First-principles data

Ru(0001) with one hcp-bound O atom per four top-layer Ru atoms (2×2 periodicity), C atom (in C2H6In; bonded to 3 H and In; one of 2 alike) of the adsorbed product of the step InMe3 → InMe2* + Me*, coverage 0.99 per nm² / PBEsol ΔSCF on r²SCAN+rVV10 geometries (remark: not checked against measurements; the product may have lower forms) / ΔBE(C 1s) vs. C bonded to 3 H and In in InMe3(g) (adsorbate-free surface work function added): 0.20 eV
SiO$_{2}$(101) (α-cristobalite, single SiOH: 4.9 nm⁻²), C atom (in a molecule with no bond to the surface; bonded to H, 2 C and Co; one of 5 alike) of intact adsorbed CoCp(CO)2, coverage 0.61 per nm² / HSE06 ΔSCF on r²SCAN+rVV10 geometries (remark: not checked against measurements) / core-level C 1s binding-energy shift (relative to C bonded to H, 2 C and Co in gaseous CoCp(CO)2): 0.04 eV
hydroxyl-terminated α-Al$_{2}$O$_{3}$(0001) at a bridging OH coverage of 15.3 nm⁻², C atom (in C4H10AlO2; bonded to 3 H and O) of the adsorbed product of the step O-AlMe(OiPr)* + H2O2 → O-Al(OMe)(OiPr)* + H2O (earlier: AlMe2(OiPr) monomer binds at O-H and loses Me as CH4), coverage 0.73 per nm² / HSE06 ΔSCF on r²SCAN+rVV10 geometries (remark: not checked against measurements; the product may have lower forms) / C 1s CLS (reference: C bonded to 3 H and Al in AlMe2(OiPr) gas): 0.62 eV
4H-SiC (P6$_{3}$mc, hexagonal), substitutional vanadium on the Si site complexed with F at an interstitial site, 4H polytype, charge +2, on the Si site with 4 C at 1.88 to 1.89 Å, atom: C with 1 F at 1.46 Å and 3 Si at 1.87 Å, 1.5 Å from the defect / r²SCAN ΔSCF (remark: such values missed their lab check) / C 1s binding energy shift with respect to the corresponding site in the pristine bulk: 2.85 eV / ΔE$_{B}$(C 1s) relative to the perfect-crystal C site average: 2.87 eV / initial-state component of the carbon 1s XPS chemical shift, referenced to the same crystallographic site in the defect-free host: 2.49 eV / screening contribution to the C 1s binding-energy shift with respect to the corresponding site in the pristine crystal: 0.36 eV
Si(100)-(2×1), with one OH and one H on each dimer, and every OH on the same side of the row, C atom (in C12H31MoN4; bonded to N and 3 C; one of 2 alike) of reacted Mo(NtBu)2(NMe2)2 (turned into C12H31MoN4 (with H from the slab, on O)), coverage 0.42 per nm² / PBEsol ΔSCF on r²SCAN+rVV10 geometries (remark: not checked against measurements; the surface is metastable, as it has a lower form; other products may be lower) / core-level C 1s binding-energy shift (relative to C bonded to N and 3 C in gaseous Mo(NtBu)2(NMe2)2): -0.28 eV
SiO2 on 4H-SiC(1-100), C atom (bonded to 1 C at 1.55 Å and 3 Si at 1.93 to 1.96 Å; bonded to the added C; 1.1 Å into the 4H-SiC from the interface) at interstitial C (charge 0; 0.9 Å into the 4H-SiC from the interface) in a stack / r²SCAN ΔSCF on HSE06 geometries (remark: atoms' shifts narrowly missed their lab check; one small model of the interface; includes a wider rearrangement of the stack; atoms move off their sites) / C 1s core-level shift relative to the mean binding energy inside defect-free 4H-SiC: 0.99 eV
Ti(0001) (clean surface), C atom (in C5H7O; bonded to 2 C and O, and to 2 Ti of the surface) of reacted acetylacetone (enol) (split into C5H7O (on Ti), O (on Ti) and H (on Ti)), coverage 0.84 per nm² / PBEsol ΔSCF on r²SCAN+rVV10 geometries (remark: not checked against measurements; other products may be lower) / core-level C 1s binding-energy shift (relative to C bonded to O and 2 C in gaseous Hacac, 1.31, 1.38 and 1.49 Å from its heavy neighbours, after adding the adsorbate-free surface's work function): -2.75 eV
Ir(111) (clean surface), C atom (bonded to 3 H and N; one of 8 alike) of intact adsorbed Zr(NMe2)4, coverage 0.98 per nm² / RPBE ΔSCF on r²SCAN+rVV10 geometries (remark: not checked against measurements) / core-level C 1s binding-energy shift (relative to C bonded to 3 H and N in gaseous Zr(NMe2)4, a mean over 8 such atoms, after adding the adsorbate-free surface's work function): -0.81 eV
clean monoclinic ZrO$_{2}$($\bar{1}$11) surface, C atom (in C9H21O3Ti; bonded to 3 H and C; one of 6 alike) of reacted Ti(OiPr)4 (split into C9H21O3Ti (on O and Zr) and C3H7O (on Zr)), coverage 0.56 per nm² / HSE06 ΔSCF on r²SCAN+rVV10 geometries (remark: not checked against measurements; other products may be lower) / core-level C 1s binding-energy shift (relative to C bonded to 3 H and C in gaseous Ti(OiPr)4): -0.15 eV
amorphous Ta$_{2}$O$_{5}$ bearing 4.7 OH groups per square nanometer, C atom (in C8H19N2Ta; bonded to 3 H and C; one of 5 alike) of the adsorbed product of the step O-H* + O-Ta(NtBu)(NEt2)2* → (O)2Ta(NtBu)(NEt2)* + HNEt2 (earlier: Ta(NtBu)(NEt2)3 binds at O-H and loses NEt2 as HNEt2), coverage 0.79 per nm² / r²SCAN ΔSCF on r²SCAN+rVV10 geometries (remark: not checked against measurements; one small patch, and a learned potential made the glass; the surface is metastable, as it has a lower form; the product may have lower forms) / core-level C 1s binding-energy shift (relative to C bonded to 3 H and C in gaseous Ta(NtBu)(NEt2)3, C-C 1.53 Å): -0.59 eV / initial-state part of the C 1s shift (relative to C bonded to 3 H and C in gaseous Ta(NtBu)(NEt2)3, C-C 1.53 Å): 0.02 eV / final-state (screening) part of the C 1s shift (relative to C bonded to 3 H and C in gaseous Ta(NtBu)(NEt2)3, C-C 1.53 Å): -0.61 eV
Mo(110) (clean surface), C atom (in C6H18N3Ti; bonded to 3 H and N; C-N 1.44 Å) of the adsorbed product of the step Ti(NMe2)4 → Ti(NMe2)3* + NMe2*, coverage 0.89 per nm² / RPBE ΔSCF on r²SCAN+rVV10 geometries (remark: not checked against measurements; the product may have lower forms; the hole is probably overscreened in this small cell) / core-level C 1s binding-energy shift (relative to C bonded to 3 H and N in gaseous Ti(NMe2)4, a mean over 8 such atoms, after adding the adsorbate-free surface's work function): -0.67 eV
β-Si$_{3}$N$_{4}$ (0001) facet functionalized with NH$_{2}$ at 6.0/nm² and NH at 6.0/nm², C atom (in a molecule with no bond to the surface; bonded to 3 C and Ru; one of 2 alike) of intact adsorbed Ru(EtCp)2, coverage 0.67 per nm² / HSE06 ΔSCF on r²SCAN+rVV10 geometries (remark: not checked against measurements) / core-level C 1s binding-energy shift (relative to C bonded to 3 C and Ru in gaseous Ru(EtCp)2): -0.87 eV
clean GaN(10$\bar{1}$0), C atom (in CH3AlCl; bonded to 3 H and Al) of reacted AlMe2Cl (split into CH3AlCl (on Ga and N) and CH3 (on Ga)), coverage 1.01 per nm² / PBEsol ΔSCF on r²SCAN+rVV10 geometries (remark: not checked against measurements; other products may be lower) / C 1s core-level shift with respect to C bound to 3 H and Al in gaseous dimethylaluminum chloride: -1.47 eV
bare W(110), C atom (bonded to H and 2 C, and to W of the surface; one of 2 alike) of intact adsorbed benzotriazole, coverage 0.88 per nm² / r²SCAN ΔSCF on r²SCAN+rVV10 geometries (remark: not checked against measurements) / core-level C 1s binding-energy shift (relative to C bonded to H and 2 C in gaseous benzotriazole, a mean over 2 such atoms, after adding the adsorbate-free surface's work function): -1.68 eV / initial-state part of the C 1s shift (relative to C bonded to H and 2 C in gaseous benzotriazole, a mean over 2 such atoms, after adding the adsorbate-free surface's work function): 1.00 eV / final-state (screening) part of the C 1s shift (relative to C bonded to H and 2 C in gaseous benzotriazole, a mean over 2 such atoms, after adding the adsorbate-free surface's work function): -2.68 eV
gaseous 1-methylcyclopentadiene (MeCpH), C atom (bonded to 2 H and 2 C), isolated molecule / all-electron r²SCAN ΔSCF on r²SCAN+rVV10 geometries / C 1s chemical shift referenced to the carbon atom bonded to 4 H in the free CH$_{4}$ molecule: -0.12 eV
Cu(111) (clean surface), C atom (bonded to H and 2 C, and to Cu of the surface; one of 2 alike) of intact adsorbed ScCp3, coverage 1.14 per nm² / PBEsol ΔSCF on r²SCAN+rVV10 geometries (remark: not checked against measurements; partly dissociated, with a bond stretched by over 18%) / core-level C 1s binding-energy shift (relative to C bonded to H, 2 C and Sc in gaseous ScCp3, after adding the adsorbate-free surface's work function): -0.54 eV